Compound & Case & Functional & d$_{avg}$(Cu–O) [Å] & d$_{avg}$(Cu–C) [Å] & Minimum intermolecular O–H distance [Å] & Closest intermolecular H···H contact [Å] & Closest intermolecular C···C contact [Å] & Minimum intermolecular Cu–C distance [Å] \\
\hline
solid Cu2(C8H18Si2)2(C2O4) (C8H18Si2 has SMILES C[Si](C)(C)C#C[Si](C)(C)C, C2O4 has SMILES O=C([O-])C(=O)[O-]) & crystalline molecular solid, C2/c symmetry, primitive-cell Z = 2 & rev-vdW-DF2 & 2.002 & 1.961 & 2.52 & 2.27 & 3.45 & 3.45 \\